DFT results

Q: What does DFT-PBEsol give for CrRu8 (space group I4/mmm)?
A: The elastic constant C33 is 490.4 GPa, the elastic constant C44 is 247.2 GPa, the Poisson's ratio from the Hill-averaged bulk and shear moduli is 0.269, the polycrystalline longitudinal elastic wave velocity v_l is 6.918 km/s, the polycrystalline shear wave velocity is 3.891 km/s and the Debye temperature Θ_D from the average sound velocity is 545.6 K.

Task: estimate the DFT (LDA) result for Co3Ru3Al5Ge (space group Cmm2) (remark: doubtful: it includes the strain energy of another functional's geometry).
Answer: formation energy -0.60 eV per atom